DFT results

1. BeCsP in P6_3/mmc: GGA-PBEsol (remark: doubtful) static k value 13
2. HgBa2O3 in R-3m: GGA-PBEsol static k value 18
3. Pb3CdSTe3 in R3m: GGA-PBEsol (remark: doubtful) static k value 113
4. Bi2Cu2O2SSe in P4mm: PBEsol+D3(BJ) (remark: doubtful) static k value 44
5. AlInBeTe4 in I-4: r²SCAN static k value 10
6. ZrRhAs in F-43m: r²SCAN static k value 21
7. BAl2N3 in Imm2: GGA-PBEsol static k value 11
8. GaBaAs in P3m1, using the BaGaSb cell parameters: GGA-PBEsol (remark: doubtful) static k value 36
9. InGaAl2P4 in Cm, -4.5% biaxial strain in the (001) plane, other dimensions held: r²SCAN static k value 10
10. Zn3Mg2SSe4 in Cm: GGA-PBEsol static k value 9
11. AlRb2H5 in P4/mmm: GGA-PBEsol static k value 7
12. dipotassium polonide (K2Po) in I4/mmm: r2SCAN+D3(BJ)-ATM static k value 6
13. CdBa2Se2F2 in P-4m2: r²SCAN static k value 11
14. magnesium selenide (MgSe) in P4_2/mnm, under biaxial strain of +1.6% in the (100) plane: PBEsol+D4 static k value 7
15. ZnCdMg2S4 in P-42m: DFT-LDA static k value 8
16. Mg4AlGa3As4O4 in P1: GGA-PBEsol (remark: doubtful) static k value 14